Simulation summary

Within transition-state theory on r2SCAN+rVV10, the reaction N-[C3H7Cl2Si]* + MoO2Cl2 → N-MoOCl2(O[C3H7Cl2Si])* at a full inhibitor layer of trichloro(propyl)silane (bound by Si(nPr)Cl3 + H* → SiC3H7Cl2* + HCl; 2.6 per nm²), less one molecule per cell, on amorphous Si3N4 film surface with NH2 and NH site densities of 4.3 and 4.3 nm⁻², respectively (1.16 nm² cell, gas at 10 Pa) (remark: not checked against measurements; an unconfirmed saddle; its edge-sharing tetrahedra may be unusually reactive; one patch of a glass that a learned potential made; the slab has a lower form; with estimated vibrations) is found to have a log10 of the prefactor of the reaction from the adsorbed state in s⁻¹ at 400 °C of 12.4 and a base-10 logarithm of the unimolecular rate constant from the adsorbed state in s⁻¹ at 400 °C of -2.6.

The reaction MoOF4 → MoOF3* + F* on hydroxylated monoclinic ZrO2(-111), with 4.5 bridging OH per nm² (1.33 nm² cell, gas at 10 Pa) was studied in transition-state theory on r2SCAN+rVV10 (remark: this method missed its lab check on sticking probabilities; includes a rearrangement of the surface; with estimated vibrations), where its log10 of the prefactor of the reaction from the adsorbed state in s⁻¹ at 250 °C equals 12.9 and its base-10 logarithm of the unimolecular rate constant from the adsorbed state in s⁻¹ at 250 °C equals -0.7.